First-principles data

DFT (r2SCAN) gives InGa2BP4 [R3m] an a-axis lattice constant of 3.780 angstrom and a lattice constant c of 37.58 angstrom.
PBEsol+D3 predicts that the (010) surface of Hg5SeTe4 [Cm] (6.8 Å film) has a theoretical minimum direct band gap of 1.019 eV.
hybrid DFT (HSE06) predicts that SrAuP (strontium gold phosphide) [Immm] (remark: doubtful: it includes the strain energy of another functional's geometry) has a formation energy of -0.89 eV atom⁻¹.
DFT (PBEsol) predicts that the (11-20) surface of Ti3CrN4 [R-3m] (4.5 Å film) has a work function φ of 3.68 eV.